BEEF-vdW gives Mg substituting for In (MgIn) in In2CoZr6 (P-62m, No. 189) (Mg doping level: 16.7%) an electronic density of states near the Fermi level (within about 0.4 eV) of 1.187 states/eV per atom.

DFT (PBEsol) gives the (110) Fe2WV surface (P4/mmm, No. 123) (film thickness 7.8 Å) a vacuum work function of 4.79 eV.